Calculated properties

formula & system & method & remark & mean length of the bonds involved in the stretch [Å] \\
\hline
hydroxylated monoclinic HfO2(-111), with 2.3 terminal OH and 2.3 bridging OH per nm² & band of the Hf-O stretch of OH bonded to two Hf (one mode per cell) at the reacting site before the step O-MoF5* + H2O → O-MoF4(OH)* + HF (earlier: MoF6 binds at O-H and loses F as HF), 1.3 nm² cell & rev-vdW-DF2 & other bonds also changed, which the equation doesn't show & 2.087 \\